First-principles data

La2Zn2AsSbO2 (P4mm)
functional: SevenNet-0 (machine-learned potential)
elastic constant C44: 20.03 GPa
Poisson's ratio (Hill average): 0.319

LiBaP(11-20) surface (P63/mmc), 11.2 Å slab
functional: WC
ionization energy: 3.00 eV

BaSi2 (P6/mmm), Eu substitutional on Ba (EuBa), on 1 of 12 sublattice sites
functional: DFT-PBEsol
substitution energy: -0.14 eV

Pb5SnS5Te (P3m1), neutral Sn antisite on the Pb site (SnPb) (site 5 of 5), 36 atoms/cell
functional: M05-2X
calculated widest gap near the Fermi level: 1.955 eV
calculated gap between filled and empty levels: 1.955 eV

MnSe2O5(001) surface (C2/c), 5.1 Å slab
functional: HISS
largest spin moment on one atom: 4.437 μB

KBaCoH6 (F-43m), Ag substitutional on K (AgK), on 1 of 8 sublattice sites
functional: DFT-PBEsol
remark: doubtful: the result may have an error that comes from the set-up or the analysis
mean distance from the doped site to its 12 nearest neighbours: 2.593 Å

MgSc2Se(11-20) surface (R-3m), 3.6 Å slab
functional: DFT-r2SCAN
work function: 3.49 eV

Sc4ZrRh5 (P4/mmm)
functional: DFT-PBEsol
formation energy: -0.95 eV/atom

SrZnSb2 (P4/nmm), K substitutional on Sr (KSr), on 1 of 8 sublattice sites
functional: DFT-HSE06
density of states within about 0.4 eV of the Fermi level: 0.153 states/eV per atom

Rb2Cs2Au8As3P (C222)
functional: DFT-r2SCAN
volume: 34.1 Å³/atom

Ti2Ni3Cu3(10-10) surface (R32), 9.8 Å slab
functional: SOGGA
remark: doubtful: it includes the strain energy of another functional's geometry
surface energy: 2.43 J/m2

CrRh2(10-10) surface (P-62m), 6.1 Å slab
functional: PBEsol+DMFT
largest lasting moment of a d shell in the paramagnet: 3.939 μB
largest instantaneous moment of a d shell: 4.105 μB

Ge3Si3N8 (P3), neutral Ge vacancy (site 1 of 2), 28-atom cell
functional: DFT-r2SCAN
remark: doubtful
largest spin moment on one atom: 0.685 μB

ZnAlAsS (Cm)
functional: DD-RSH-CAM
calculated band gap: 2.44 eV

Pd3Ni7 (P-6m2)
functional: DFT-HSE06
remark: doubtful
formation energy: -0.07 eV/atom

MgMoN2 (P63/mmc), Na substituting for Mg, 1 in 8
functional: DFT-PBEsol
calculated widest gap near the Fermi level: 0.499 eV
calculated gap between filled and empty levels: 0.000 eV